r2SCAN+rVV10 predicts that a-HfO2-Al2O3-La2O3 (molar ratio 67.5:22.5:9.9) (remark: a learned potential made the glass) has a material density of 7.25 g/cm³.